crystal & symmetry & system & theory & remark & ⁶⁹Ga isotropic hyperfine coupling [MHz] & ⁶⁹Ga anisotropic hyperfine parameter b (A∥ = a + 2b) [MHz] \\
\hline
wurtzite GaN & P6$_{3}$mc & vacancy-Sn pair ($\mathrm{V_{Ga}}$–$\mathrm{Sn_{Ga}}$), charge +1, spin 3/2, about Cs symmetry, nucleus: Ga with 4 N at 1.93 to 1.95 Å, 1.93 Å from the atom with the most spin, mean of 2 alike, the lower in isotropic coupling's size of 2 such & DD-PBE0 on HSE06 geometries & the ground state is unsure; the isotropic part lacks core polarization & -33.5 & 0.28 \\